adsorbate-free α-quartz SiO2(0001) terminated by siloxane bridges, etch step (*O)4Si + HCl(g) → (*O)3SiCl + *OH (HCl breaking the Si-O back bond), 1.44 nm² slab model | r2SCAN+rVV10 | ZPE correction to E_ads (before reaction): 0.03 eV | ΔZPE_rxn (separated reactants → product): 0.11 eV